[r²SCAN+rVV10] NbIr(101) on a SiO₂(101) [P4₁2₁2] substrate: shortest distance across = 2.05 Å, interface dipole = -2.20 eV